{"formula": "Ta solute at the Σ13 (320)/[001] symmetrical tilt grain boundary of fcc Cu", "case": "one solute atom per 0.69 nm²", "xc": "r2SCAN", "remark": "not checked against measurements", "free-surface segregation energy from a substitutional site in bulk Cu (negative if bound) (solute left where the cleavage finds it) [eV]": 0.77}